[HSE06 with spin–orbit coupling] InAs–Al0.625Ga0.375As0.25Sb0.75 heterointerface, (001) orientation, at the in-plane lattice constant of InP: conduction band offset of Al0.625Ga0.375As0.25Sb0.75 with respect to InAs = 1.15 eV, valence band offset of InAs with respect to Al0.625Ga0.375As0.25Sb0.75 = -0.266 eV, calculated bandgap of InAs = 0.319 eV, calculated bandgap of Al0.625Ga0.375As0.25Sb0.75 = 1.20 eV
[r2SCAN+rVV10 with HSE06 band edges] P-62m CaAgAs(0001) on Pmn21 Cu3AsS4(010): valence band offset of CaAgAs with respect to Cu3AsS4 = 0.825 eV